Formula	Symmetry	Case	Method	Remark	Result
ordered PbGe₀.₂₅Sn₀.₇₅	P2	-	DFT (LDA)	-	lowest optical phonon at the zone centre (negative if imaginary) 18.27 cm⁻¹
ZrMo₃Ge₂	I4mm	-	DFT-PBEsol	-	energy of formation -0.24 eV/atom
RhCuAl2	Fm-3m	-	DFT-HSE06	without LO-TO splitting	top optical phonon 309 cm-1
HfPt₂Ga	P6₃/mmc	(112̄0)-plane biaxial strain: -0.75%	PET-OMAD-S (machine-learned potential)	-	lowest optical phonon at the zone centre (negative if imaginary) 57.55 cm⁻¹
Mg₂Cd₂ZnSe₅	I4̄m2	-	DFT (LDA)	-	calculated smallest direct gap 1.206 eV
Lu2AlSn3O6	C2/m	-	DFT-PBEsol	-	density of states within about 0.4 eV of the Fermi level 0.126 states/eV per atom; shear modulus (Hill average) 52.07 GPa; Young's modulus (Hill average) 137.0 GPa; Poisson's ratio (Hill average) 0.316; longitudinal speed of sound in a polycrystal 5.016 km/s; transverse speed of sound in a polycrystal 2.602 km/s
SbSeCl	C2/m	-	r2SCAN+D3(BJ)	without LO-TO splitting	top optical phonon 230 cm-1
Bi₄TeSO₁₂	C222	-	rMS-RPBEl	doubtful	hole mass (harmonic mean over directions) 1.782 m_e